DFT results

When interstitial H in Rb2Sb2Se3S in P1 (in the growth that favours it most) is calculated with r2SCAN+rVV10 with HSE06 band edges, the formation energy with Fermi level at valence band top (charge +1) is 0.10 eV and the formation energy with Fermi level at valence band top (charge -1) is 2.50 eV.
We ran DFT (r2SCAN) on a (001)-oriented monoclinic Ga(SO4)F surface in No. 15 (terminated by half a plane of Ga over O) and found that its computed gap at face is 4.36 eV.